PBEsol gives VRuAs (F-43m, #216) a ΔEf of -0.3 eV atom⁻¹.